Task: estimate the VASP (r2SCAN) result for InP with 1.1×10¹⁵ cm⁻³ Zn at +0.51% strain (remark: the next with an even envelope).
Answer: ΔE to the next level 23.7 meV

Task: estimate the VASP (PBEsol) result for InP:Cd (N_Cd = 1×10¹⁵ cm⁻³, ε = +0.35%) (remark: the next with an even envelope).
Answer: ΔE to the next level 14.2 meV

Task: estimate the VASP (r2SCAN) result for GaP:Mg (N_Mg = 1.2×10¹⁵ cm⁻³, ε = +0.52%) (remark: the next with an even envelope).
Answer: ΔE to the next level 30.0 meV

Task: estimate the effective-mass theory with HSE06 parameters and dopant level result for SiC doped with phosphorus to 3×10¹⁶ cm⁻³ and strained by +0.6% (remark: the next with an even envelope).
Answer: ΔE to the next level 31.8 meV

Q: What does VASP (PBEsol) give for GaP:Be (N_Be = 1×10¹⁵ cm⁻³, ε = +0.55%) (remark: the next with an even envelope)?
A: The ΔE to the next level is 28.8 meV.

Task: estimate the VASP (PBEsol) result for silicon containing 2×10¹³ aluminum atoms/cm³ and strained by +0.4% (remark: the next with an even envelope).
Answer: ΔE to the next level 27.0 meV

Task: estimate the VASP (PBEsol) result for strained Si:B (N_B = 4×10¹⁴ cm⁻³, ε = +0.6%) (remark: the next with an even envelope).
Answer: ΔE to the next level 24.9 meV

Task: estimate the VASP (PBEsol) result for GaP with 8×10¹⁶ cm⁻³ C at +0.6% strain (remark: the next with an even envelope).
Answer: ΔE to the next level 31.3 meV

Task: estimate the effective-mass theory with HSE06 parameters and dopant level result for strained Si:As (N_As = 6×10¹⁴ cm⁻³, ε = +0.1%) (remark: the next with an even envelope).
Answer: ΔE to the next level 6.02 meV

Q: What does VASP (PBEsol) give for Si with 1×10¹³ cm⁻³ Ga at +0.6% strain (remark: the next with an even envelope)?
A: The ΔE to the next level is 30.0 meV.